Computed values

Ga4Au2Sc3 in C2/m, Zn(Ga) (next to 1 Au and 2 Ga), 1 in 16
functional: HSE06
substitution energy: 0.20 eV

Pd12Zr3Mg in P4/mmm, C(i)^0, 32-atom cell, from the pure elements
functional: PBEsol
defect formation enthalpy ΔHf: 2.49 eV